Computed values

Formula, Space group, System, Theory, Remark, Static dielectric constant ε0, measured
SnTi2Sr3O9, No. 164, -, DFT-PBEsol, -, 127.9, -
ordered Cd0.5Zn0.5S0.5Se0.5, No. 6, -, DFT-PBEsol, doubtful, 10.1, -
ordered Na0.5Li1.5SrS2, No. 8, -, DFT-PBEsol, -, 9.7, -
SnCaF6, No. 149, -, r²SCAN+D3(BJ), -, 5.4, -
diamond (C), -, +2.25% [001]/[110] shear strain, r²SCAN+D3(BJ)-ATM, -, 5.8, "unstrained C (diamond, Fd-3m): static permittivity = 5.7 (CVD)"
InGa2AlP4, I-4, -, DFT-PBEsol, -, 12.5, -
CsTiO6I, P312, "-3% biaxial strain in the (0001) plane, other dimensions held", r²SCAN+D3(BJ), -, 8.9, -
AlGaSb2O8, P2, "+1% biaxial strain in the (001) plane, other dimensions held", DFT-PBEsol, -, 13.2, -